Simulation summary

substitutional Sr_Pb at the 180° domain boundary on (110) in tetragonal PbTiO3, with a and b clamped to SrTiO3, charge 0, defect at (0, 0, 0) of the non-polar parent's cell, one defect per 91 Å² of wall | r2SCAN+rVV10 | shortest bond of Sr (at its best place at the wall): 2.69 Å | Bader charge of Sr (at its best place at the wall): 1.64 e | shortest bond of Sr (in its preferred domain): 2.63 Å | Bader charge of Sr (in its preferred domain): 1.64 e